Crystal & System & Method & Remark & Result \\
\hline
amorphous SiO2 on amorphous InGaZnO4 & Zn atom (bonded to 4 O at 1.97 to 2.05 Å; 6.0 Å into the amorphous InGaZnO4 from the interface) in a stack & r2SCAN ΔSCF on HSE06 geometries & atoms' shifts narrowly missed their lab check; one small model of the interface & core-level Zn 2p binding-energy shift (relative to the mean line inside the amorphous InGaZnO4) -0.18 eV \\
amorphous In-Ga-Zn oxide (In:Ga:Zn = 1:3:2) & Zn atom (with a share of the trapped electrons; neighbours O at 1.88, 2.01 and 2.14 Å; nearest metal Ga at 2.44 Å; 1.4 Å from the defect) at an O vacancy (charge 0; the missing O was bonded to 1 Ga and 3 Zn; nearest metals Zn at 1.4 Å, Ga at 1.6 Å, Zn at 2.0 Å, Zn at 2.0 Å and Ga at 3.1 Å) & LAK ΔSCF on r2SCAN geometries & not checked against measurements; a learned potential made the glass & core-level Zn 2p binding-energy shift (relative to its element's mean in the defect-free film) -0.18 eV \\
a-InGaZnO (In:Ga:Zn = 1:1:4) & Zn atom (with a share of the trapped electrons; neighbours O at 1.97, 2.09 and 2.11 Å; nearest metal Zn at 2.42 Å; 1.53 Å from the defect) at an O vacancy holding one H (charge -1; as H on metal; the missing O was bonded to 4 Zn; nearest metals Zn at 1.5 Å, Zn at 1.7 Å, In at 2.1 Å, Zn at 2.7 Å and Zn at 3.3 Å) & r2SCAN ΔSCF & not checked against measurements; a learned potential made the glass; it may ionize in a larger cell; metals trap two of the electrons, and in HSE06 such forms are almost never as stable as charge +1; without the cell's charged background, about 0.2 eV higher per unit of positive charge & core-level Zn 2p binding-energy shift (relative to its element's mean in the defect-free film) -0.28 eV \\
amorphous InGaZnO4 & Zn atom (neighbours O at 1.93, 1.95, 1.97 and 2.11 Å; nearest metal Ga at 2.87 Å; 2.52 Å from the defect) at interstitial H (charge +1; as a hydroxyl; nearest metals Zn at 2.5 Å, Zn at 2.5 Å, In at 2.6 Å, In at 2.8 Å and In at 3.1 Å) & HSE06 ΔSCF on r2SCAN geometries & not checked against measurements; a learned potential made the glass; includes a lasting rearrangement of the glass; without the cell's charged background, about 0.2 eV higher per unit of positive charge & core-level Zn 2p binding-energy shift (relative to its element's mean in the defect-free film) 0.04 eV \\
amorphous In-Zn-O with In:Zn = 1:3 & Zn atom (neighbours O at 1.94, 1.96 and 1.97 Å; H at 1.74 Å; nearest metal Zn at 3.03 Å; 1.74 Å from the defect) at an O vacancy holding one H (charge +1; as H on metal; the missing O was bonded to 1 In and 3 Zn; nearest metals Zn at 1.9 Å, In at 2.1 Å, Zn at 2.3 Å, Zn at 2.8 Å and Zn at 3.2 Å) & HSE06 ΔSCF on r2SCAN geometries & not checked against measurements; a learned potential made the glass; without the cell's charged background, about 0.2 eV higher per unit of positive charge & core-level Zn 2p binding-energy shift (relative to its element's mean in the defect-free film) 0.49 eV \\
amorphous Ga-Zn-O with Ga:Zn = 1:5 & Zn atom (neighbours O at 1.82, 1.89 and 1.89 Å; nearest metal Zn at 2.71 Å; 2.44 Å from the defect) at an O vacancy (charge +2; the missing O was bonded to 4 Zn; nearest metals Zn at 2.1 Å, Zn at 2.3 Å, Zn at 2.3 Å, Zn at 2.4 Å and Zn at 2.9 Å) & LAK ΔSCF on r2SCAN geometries & not checked against measurements; a learned potential made the glass; without the cell's charged background, about 0.2 eV higher per unit of positive charge & core-level Zn 2p binding-energy shift (relative to its element's mean in the defect-free film) 0.70 eV \\
a-InGaZnO (In:Ga:Zn = 4:1:1) & Zn atom (neighbours O at 1.92, 2.07, 2.10 and 2.22 Å; H at 1.76 Å; nearest metal In at 2.78 Å; 1.64 Å from the defect) at an O vacancy holding one H (charge -1; as H on metal; the missing O was bonded to 3 In and 1 Zn; nearest metals Zn at 1.6 Å, In at 2.1 Å, In at 2.2 Å, In at 3.6 Å and In at 3.7 Å) & HSE06 ΔSCF on r2SCAN geometries & not checked against measurements; a learned potential made the glass; it may ionize in a larger cell; metals trap two of the electrons, and in HSE06 such forms are almost never as stable as charge +1; includes a lasting rearrangement of the glass; without the cell's charged background, about 0.2 eV higher per unit of positive charge & core-level Zn 2p binding-energy shift (relative to its element's mean in the defect-free film) 0.52 eV \\
a-InGaZnO (In:Ga:Zn = 1:3:6) & Zn atom (neighbours O at 1.96, 1.98, 2.01 and 2.05 Å; nearest metal Zn at 3.05 Å; 2.05 Å from the defect) at an O vacancy (charge +2; the missing O was bonded to 1 Ga and 3 Zn; nearest metals Zn at 2.1 Å, Zn at 2.4 Å, Ga at 2.5 Å, Ga at 2.9 Å and Zn at 3.2 Å) & HSE06 ΔSCF on r2SCAN geometries & not checked against measurements; a learned potential made the glass; the structure isn't a minimum in HSE06; includes a lasting rearrangement of the glass; without the cell's charged background, about 0.2 eV higher per unit of positive charge & core-level Zn 2p binding-energy shift (relative to its element's mean in the defect-free film) 0.13 eV \\
a-HfO2/a-InGaZnO4 stack & Zn atom (bonded to 4 O at 1.88 to 2.17 Å; at the interface) in a stack & HSE06 ΔSCF & atoms' shifts narrowly missed their lab check; one small model of the interface & core-level Zn 2p binding-energy shift (relative to the mean line inside the amorphous InGaZnO4) -0.12 eV \\
a-InGaZnO (In:Ga:Zn = 1:1:2) & Zn atom (neighbours O at 1.91, 1.95, 2.00 and 2.05 Å; nearest metal Zn at 3.00 Å), melt-quench model no. 5, without defects & LAK ΔSCF on r2SCAN geometries & not checked against measurements; a learned potential made the glass & core-level Zn 2p binding-energy shift (relative to its element's mean in the defect-free film) -0.24 eV \\
a-Al2O3/a-InGa3Zn2O8 stack & Zn atom (bonded to 1 H at 1.68 Å and 3 O at 1.92 to 2.06 Å; bonded to the added H; 0.3 Å into the amorphous InGa3Zn2O8 from the interface) at an O vacancy with added 2 H (charge +2; 0.9 Å into the amorphous InGa3Zn2O8 from the interface) in a stack & r2SCAN ΔSCF on HSE06 geometries & atoms' shifts narrowly missed their lab check; one small model of the interface; includes a wider rearrangement of the stack & core-level Zn 2p binding-energy shift (relative to the mean line inside the amorphous InGa3Zn2O8 without the defect) 1.41 eV \\
a-InGaZnO (In:Ga:Zn = 3:1:2) & Zn atom (neighbours O at 1.93, 1.98 and 2.01 Å; H at 1.68 Å; nearest metal In at 2.98 Å; 1.68 Å from the defect) at interstitial H (charge -1; as H on metal; nearest metals Zn at 1.7 Å, In at 1.9 Å, Ga at 2.4 Å, Zn at 3.2 Å and In at 3.3 Å) & LAK ΔSCF on r2SCAN geometries & not checked against measurements; a learned potential made the glass; usually not the lowest form at this charge; without the cell's charged background, about 0.2 eV higher per unit of positive charge & core-level Zn 2p binding-energy shift (relative to its element's mean in the defect-free film) -0.04 eV \\
a-InGaZnO (In:Ga:Zn = 2:1:1) & Zn atom (neighbours O at 1.95, 2.03 and 2.05 Å; H at 1.65 Å; nearest metal Zn at 2.97 Å; 1.65 Å from the defect) at an O vacancy holding one H (charge +1; as H on metal; the missing O was bonded to 1 In, 1 Ga and 1 Zn; nearest metals Zn at 1.7 Å, In at 2.1 Å, Ga at 2.5 Å, Ga at 3.0 Å and Zn at 3.6 Å) & r2SCAN ΔSCF & not checked against measurements; a learned potential made the glass; includes a lasting rearrangement of the glass; without the cell's charged background, about 0.2 eV higher per unit of positive charge & core-level Zn 2p binding-energy shift (relative to its element's mean in the defect-free film) 0.32 eV \\
a-Al2O3/a-InGaZn4O7 stack & Zn atom (bonded to 1 H at 1.69 Å and 3 O at 1.92 to 1.98 Å; bonded to the added H; 1.4 Å into the amorphous InGaZn4O7 from the interface) at an O vacancy with added 2 H (charge +2; 1.4 Å into the amorphous Al2O3 from the interface) in a stack & r2SCAN ΔSCF on HSE06 geometries & atoms' shifts narrowly missed their lab check; one small model of the interface; includes a wider rearrangement of the stack & core-level Zn 2p binding-energy shift (relative to the mean line inside the amorphous InGaZn4O7 without the defect) 0.74 eV \\
amorphous Ga-Zn-O with Ga:Zn = 1:1 & Zn atom (with a share of the trapped electrons; neighbours O at 1.99, 2.02 and 2.02 Å; nearest metal Ga at 2.62 Å; 1.97 Å from the defect) at an O vacancy holding one H (charge -1; as H on metal; the missing O was bonded to 1 Ga and 3 Zn; nearest metals Ga at 1.5 Å, Zn at 1.7 Å, Zn at 1.8 Å, Zn at 2.0 Å and Ga at 3.3 Å) & LAK ΔSCF on r2SCAN geometries & not checked against measurements; a learned potential made the glass; metals trap two of the electrons, and in HSE06 such forms are almost never as stable as charge +1; without the cell's charged background, about 0.2 eV higher per unit of positive charge & core-level Zn 2p binding-energy shift (relative to its element's mean in the defect-free film) 0.34 eV \\
amorphous In-Zn-O with In:Zn = 1:1 & Zn atom (neighbours O at 1.95, 1.99 and 2.05 Å; H at 1.64 Å; nearest metal In at 2.87 Å; 1.64 Å from the defect) at interstitial H (charge -1; as H on metal; nearest metals Zn at 1.6 Å, In at 2.1 Å, In at 2.3 Å, Zn at 2.6 Å and Zn at 3.1 Å) & HSE06 ΔSCF on r2SCAN geometries & not checked against measurements; a learned potential made the glass; usually not the lowest form at this charge; includes a lasting rearrangement of the glass; without the cell's charged background, about 0.2 eV higher per unit of positive charge & core-level Zn 2p binding-energy shift (relative to its element's mean in the defect-free film) 0.41 eV \\
a-HfO2/a-InGa3Zn2O8 stack & Zn atom (bonded to 4 O at 1.88 to 2.13 Å; 2.2 Å from the defect's centre; 4.3 Å into the amorphous InGa3Zn2O8 from the interface) at an O vacancy (charge +2; 2.5 Å into the amorphous InGa3Zn2O8 from the interface) in a stack & r2SCAN ΔSCF on HSE06 geometries & atoms' shifts narrowly missed their lab check; one small model of the interface; includes a wider rearrangement of the stack & core-level Zn 2p binding-energy shift (relative to the mean line inside the amorphous InGa3Zn2O8 without the defect) 1.04 eV \\
amorphous In-Zn-O with In:Zn = 1:2 & Zn atom (neighbours O at 1.89, 1.92 and 1.92 Å; nearest metal Zn at 3.06 Å; 2.65 Å from the defect) at an O vacancy (charge +2; the missing O was bonded to 1 In and 3 Zn; nearest metals In at 2.3 Å, Zn at 2.4 Å, Zn at 2.5 Å, Zn at 2.7 Å and Zn at 3.3 Å) & HSE06 ΔSCF on r2SCAN geometries & not checked against measurements; a learned potential made the glass; without the cell's charged background, about 0.2 eV higher per unit of positive charge & core-level Zn 2p binding-energy shift (relative to its element's mean in the defect-free film) 0.68 eV \\
amorphous In-Zn-O with In:Zn = 1:5 & Zn atom (neighbours O at 1.98, 1.99, 1.99 and 2.04 Å; nearest metal Zn at 2.71 Å; 2.05 Å from the defect) at an O vacancy (charge +2; the missing O was bonded to 4 Zn; nearest metals Zn at 1.7 Å, Zn at 2.1 Å, Zn at 2.9 Å, Zn at 2.9 Å and Zn at 3.0 Å) & HSE06 ΔSCF on r2SCAN geometries & not checked against measurements; a learned potential made the glass; without the cell's charged background, about 0.2 eV higher per unit of positive charge & core-level Zn 2p binding-energy shift (relative to its element's mean in the defect-free film) 0.03 eV \\
amorphous In-Ga-Zn oxide (In:Ga:Zn = 5:1:3) & Zn atom (neighbours O at 1.93, 1.94 and 2.02 Å; H at 1.65 Å; nearest metal Zn at 2.99 Å; 1.65 Å from the defect) at an O vacancy holding one H (charge -1; as H on metal; the missing O was bonded to 1 Ga and 2 Zn; nearest metals Zn at 2.0 Å, Zn at 2.0 Å, Ga at 2.1 Å, In at 2.6 Å and Ga at 3.3 Å) & HSE06 ΔSCF on r2SCAN geometries & not checked against measurements; a learned potential made the glass; metals trap two of the electrons, and in HSE06 such forms are almost never as stable as charge +1; without the cell's charged background, about 0.2 eV higher per unit of positive charge & core-level Zn 2p binding-energy shift (relative to its element's mean in the defect-free film) 0.18 eV \\
a-InGaZnO (In:Ga:Zn = 2:2:1) & Zn atom (neighbours O at 1.90, 2.02, 2.07 and 2.11 Å; nearest metal In at 3.07 Å; 3.83 Å from the defect) at interstitial H (charge +1; as a hydroxyl; nearest metals Ga at 2.2 Å, Ga at 2.5 Å, Ga at 2.7 Å, In at 2.8 Å and Ga at 3.3 Å) & HSE06 ΔSCF on r2SCAN geometries & not checked against measurements; a learned potential made the glass; without the cell's charged background, about 0.2 eV higher per unit of positive charge & core-level Zn 2p binding-energy shift (relative to its element's mean in the defect-free film) 0.14 eV \\
a-InGaZnO (In:Ga:Zn = 3:1:1) & Zn atom (neighbours O at 1.91, 1.97, 1.99 and 2.03 Å; nearest metal Ga at 2.89 Å), melt-quench model no. 1, without defects & r2SCAN ΔSCF & not checked against measurements; a learned potential made the glass & core-level Zn 2p binding-energy shift (relative to its element's mean in the defect-free film) -0.16 eV \\
amorphous Ga-Zn-O with Ga:Zn = 1:2 & Zn atom (neighbours O at 1.86, 1.92 and 1.95 Å; nearest metal Zn at 2.73 Å; 2.51 Å from the defect) at an O vacancy (charge +2; the missing O was bonded to 4 Zn; nearest metals Zn at 2.1 Å, Zn at 2.4 Å, Zn at 2.5 Å, Zn at 2.9 Å and Ga at 3.0 Å) & LAK ΔSCF on r2SCAN geometries & not checked against measurements; a learned potential made the glass; includes a lasting rearrangement of the glass; without the cell's charged background, about 0.2 eV higher per unit of positive charge & core-level Zn 2p binding-energy shift (relative to its element's mean in the defect-free film) 0.64 eV \\
a-InGaZnO (In:Ga:Zn = 4:2:3) & Zn atom (neighbours O at 1.91, 2.02, 2.14 and 2.22 Å; H at 1.76 Å; nearest metal Zn at 2.72 Å; 1.76 Å from the defect) at interstitial H (charge -1; as H on metal; nearest metals Zn at 1.8 Å, In at 1.9 Å, Zn at 3.0 Å, Zn at 3.1 Å and In at 3.2 Å) & LAK ΔSCF on r2SCAN geometries & not checked against measurements; a learned potential made the glass; usually not the lowest form at this charge; without the cell's charged background, about 0.2 eV higher per unit of positive charge & core-level Zn 2p binding-energy shift (relative to its element's mean in the defect-free film) -0.39 eV \\
a-InGaZnO (In:Ga:Zn = 1:2:1) & metal atom (of those within 4 Å) whose 1s level changes most at interstitial H (charge +1) & HSE06 ΔSCF on r2SCAN geometries & not checked against measurements; a learned potential made the glass; without the cell's charged background, about 0.2 eV higher per unit of positive charge; some sites include a lasting rearrangement of the glass & core-level Zn 2p binding-energy shift (relative to its element's mean in the defect-free film, mean over 5 sites where that is Zn) 0.30 eV; core-level Zn 2p binding-energy shift (relative to its element's mean in the defect-free film, lowest of 5 sites where that is Zn) 0.21 eV; core-level Zn 2p binding-energy shift (relative to its element's mean in the defect-free film, highest of 5 sites where that is Zn) 0.41 eV \\
a-InGaZnO (In:Ga:Zn = 5:1:6) & Zn atom (with a share of the trapped electrons; neighbours O at 1.99, 2.00 and 2.01 Å; nearest metal Ga at 2.54 Å; 1.72 Å from the defect) at an O vacancy (charge 0; the missing O was bonded to 1 In, 1 Ga and 1 Zn; nearest metals Ga at 1.5 Å, Zn at 1.7 Å, In at 2.4 Å, Zn at 3.2 Å and In at 3.7 Å) & LAK ΔSCF on r2SCAN geometries & not checked against measurements; a learned potential made the glass & core-level Zn 2p binding-energy shift (relative to its element's mean in the defect-free film) -0.26 eV \\
zincite (zinc oxide) & Mg_Zn–Va_Zn center, charge -2, atom: Zn with 4 O at 1.88 to 2.05 Å, 3.2 Å from the defect & HSE06 ΔSCF on r2SCAN geometries & such values missed their lab check, which had only other elements & core-level Zn 2p binding-energy shift (relative to the perfect crystal) -1.03 eV \\
amorphous In-Zn-O with In:Zn = 2:1 & nearest metal to an H on metal at interstitial H (charge -1) & LAK ΔSCF on r2SCAN geometries & not checked against measurements; a learned potential made the glass; without the cell's charged background, about 0.2 eV higher per unit of positive charge; most sites probably have a lower form & core-level Zn 2p binding-energy shift (relative to its element's mean in the defect-free film, mean over 4 sites where that is Zn) -0.09 eV; core-level Zn 2p binding-energy shift (relative to its element's mean in the defect-free film, lowest of 4 sites where that is Zn) -0.35 eV; core-level Zn 2p binding-energy shift (relative to its element's mean in the defect-free film, highest of 4 sites where that is Zn) 0.15 eV \\